Computed values

With r2SCAN+rVV10, we obtain for a single Sb atom on free-standing graphene with a double vacancy in its 555-777 reconstruction (remark: not checked against measurements; assumes that the spin changes freely) a barrier to pass through the sheet from where it lands of 6.00 eV.
Calculations on an O atom (bonded to 2 In and 2 Zn; 2.39 Å from the defect) at interstitial H (charge -1; as a hydroxyl; nearest metals Ga at 2.4 Å, Zn at 2.5 Å, Zn at 2.5 Å, In at 2.5 Å and Zn at 2.6 Å) in amorphous In-Ga-Zn oxide (In:Ga:Zn = 2:1:3) with r²SCAN (remark: such values missed their lab check; a learned potential made the glass; it may ionize in a larger cell; metals trap two of the electrons, and in HSE06 such forms are almost never as stable as charge +1; includes a lasting rearrangement of the glass) yield a quadrupole coupling C_Q of ¹⁷O of 3.24 MHz and a field-gradient asymmetry η of 0.74.